Calculated properties

platinum digermanide [Pnnm, no. 58], ε_biax = +2% in the (001) plane, all other strains zero | HISS | theoretical Eg: 0.00 eV [measured: unstrained PtGe2 (Pnnm): band gap 0 eV (metallic, no gap)]
Cd₂Zn₃STe₄ [R3m, no. 160] | DFT-HSE06 | theoretical Eg: 1.06 eV
Ba₂NiGe [R3m, no. 160] | DFT-HSE06 | theoretical Eg: 0.00 eV
ordered Ca₀.₂₅Sr₀.₇₅S [P4/mmm, no. 123] | evGW0@r²SCAN | theoretical Eg: 4.36 eV
W₂S [P4/nmm, no. 129], in the unit cell of Nb₂S | M06-SX | theoretical Eg: 0.00 eV
LaY₂In [Pmm2, no. 25] | MS-PBEl | theoretical Eg: 0.00 eV
W₂CuRh [Pmm2, no. 25] | DFT-HSE06 | theoretical Eg: 0.00 eV
Cs2AgCuTe2 [Amm2] | HSE12s | theoretical Eg: 1.40 eV
MgZn₄SeTe₄ [Imm2, no. 44], uniaxial strain ∥ [001]: +1.2% | DFT-r2SCAN | theoretical Eg: 1.78 eV
KZn2BSe3Cl2 [R32] | DFT-PBEsol | theoretical Eg: 2.41 eV
CaCu2Zn3 [P6/mmm] | DFT-HSE06 | theoretical Eg: 0.00 eV
YCo₂P₂ [I4/mmm, no. 139], -0.8% (100) biaxial strain | DFT-HSE06 | theoretical Eg: 0.00 eV